First-principles data

hydroxylated α-Al2O3(0001), with 15.3 bridging OH per nm², reaction O-H* + In(NMe2)3 → O-In(NMe2)2* + HNMe2 (first ligand exchange), 1.37 nm² cell
functional: r2SCAN+rVV10
saddle-point distance R(H···N) of the bond formed in the reaction: 1.33 Å
saddle-point distance R(In···O) of the bond formed in the reaction: 2.44 Å
saddle-point distance R(O···H) of the bond broken in the reaction: 1.19 Å
saddle-point distance R(In···N) of the bond broken in the reaction: 2.21 Å
lower bound for the imaginary frequency ν‡ at the saddle point: 915 cm-1

α-cristobalite SiO2(101) surface with 4.9 single silanol groups/nm², reaction Y-O-H* + SiH(NMe2)3 → Y-O-SiH(NMe2)2* + HNMe2 (next cycle's ligand exchange; following O-H* + YCp3 → O-Y(C5H5)2* + CpH and then O-Y(C5H5)2* + H2O → O-Y(C5H5)(OH)* + CpH and then O-Y(C5H5)(OH)* + H2O → O-Y(OH)2* + CpH; the grafted Y is bonded to three O and one OH of the surface), 1.63 nm² supercell
functional: r2SCAN+rVV10
remark: a surface group had already gained or lost an atom, unlike in the equation; the reference surface relaxed to a lower form; the starting fragment isn't quite the equation's
saddle-point distance R(H···N) of the bond formed in the reaction: 1.44 Å
saddle-point distance R(Si···O) of the bond formed in the reaction: 1.76 Å
saddle-point distance R(O···H) of the bond broken in the reaction: 1.11 Å
saddle-point distance R(Si···N) of the bond broken in the reaction: 1.93 Å
lower bound for the imaginary frequency ν‡ at the saddle point: 820 cm-1